crystal & symmetry & system & functional & remark & result \\
\hline
tetragonal Zr$_2$HgAl & P4/mmm & - & TM & - & volume 20 Å³/atom \\
trigonal CaMnWO$_6$ & P312 & - & GGA-PBEsol & - & bulk modulus 114 GPa \\
rhombohedral SrPtCl$_6$ & R$\bar{3}$m & - & r2SCAN+rVV10 & doubtful & electron effective mass 0.41 m_e \\
Al7PAs4Sb2 & R3m & - & HSE06 hybrid DFT & - & electron effective mass 0.34 m_e \\
La2NiAl4Si2 & I4/mmm & - & PBEsol+SOC & - & density of states within about 0.2 eV of the Fermi level 0.578 states/eV per atom \\
monoclinic WReS$_2$Te$_2$ & Cm & pressurized to 4 GPa & HISS & doubtful: the result may owe much to the strain of another method's geometry & density of states within about 0.4 eV of the Fermi level 0.107 states/eV per atom \\
rhombohedral Fe$_2$Co$_3$Ni$_2$ & R3m & - & GGA-PBEsol & - & density of states within about 0.2 eV of the Fermi level 1.222 states/eV per atom; spin polarisation near the Fermi level -57.33 %; largest spin moment on one atom 2.422 μB \\
ScP & Pm-3m & - & rSCAN & doubtful & mean Fermi velocity 3.365 10⁵ m/s \\
trigonal InAl$_3$N$_2$P$_2$ & P3m1 & - & DFT-LDA & - & calculated band gap 0.0 eV \\
Cd3PbS2Te2 & Pm & - & HSE06 hybrid DFT & - & calculated band gap 0.6 eV \\
Ta3VN5 & Cm & - & r2SCAN meta-GGA & - & density of states within about 0.2 eV of the Fermi level 0.263 states/eV per atom \\
hexagonal Sc$_6$NiPt$_3$Cu$_6$ & P$\bar{6}$ & pressurized to 6 GPa & r2SCAN meta-GGA & - & lattice constant a 6.499 Å; density 8.409 g/cm³; mean distance to the nearest neighbour 2.573 Å; shortest distance from Cu to its first shell of neighbours 2.464 Å; longest distance from Cu to its first shell of neighbours 3.141 Å; change in volume -4.649 % \\